Calculated properties

r2SCAN run on tetragonal Bi1 In2 Mg9 (P4/mmm, #123) finished: volume = 22.8 Å3/atom
r2SCAN run on monoclinic Nb2 Ta2 Ti1 (C2/m, #12) finished: volume = 17.8 Å3/atom
r2SCAN run on orthorhombic Al1 Ba5 O11 Pt2 (Pnma, #62) finished: volume = 16.0 Å3/atom
r2SCAN run on VCrCoIr (Pmmm) finished: volume = 12.9 Å3/atom
r2SCAN run on rhombohedral Sc1 Zn17 Zr1 (R3m, #160) finished: volume = 14.8 Å3/atom
r2SCAN+U+rVV10 run on Tl2VIBr5 (Imm2) finished: volume = 30.6 Å3/atom
r2SCAN run on tetragonal Ge2 Pt2 Sr1 (P4/nmm, #129) finished: volume = 19.7 Å3/atom
r2SCAN+rVV10 run on tetragonal Br1 F1 K1 (I4/mmm, #139) finished: volume = 23.1 Å3/atom
r2SCAN+rVV10 run on Ba2GaPuS5 (Cmc21) finished: volume = 26.5 Å3/atom
r2SCAN run on tetragonal Cl1 Cu1 La1 O7 Ta2 (P4/mmm, #123) finished: volume = 14.6 Å3/atom
r2SCAN+rVV10 run on triclinic C17H14ClCuN5O2 (P-1, #2) finished: volume = 10.0 Å3/atom
r2SCAN run on tetragonal Ni12 Zr1 (I4/mmm, #139) finished: volume = 11.4 Å3/atom
r2SCAN+U run on orthorhombic Li1 Mn1 O8 Pu2 (Cmmm, #65) finished: volume = 12.0 Å3/atom
r2SCAN run on tetragonal Al2 Pd1 Y6 (P42/mnm, #136) finished: volume = 26.6 Å3/atom
r2SCAN+rVV10 run on monoclinic Er2 S6 Tl3 Y1 (C2/m, #12) finished: volume = 25.4 Å3/atom
r2SCAN+rVV10 run on monoclinic Pd1 Te4 V1 (Cm, #8) finished: volume = 25.7 Å3/atom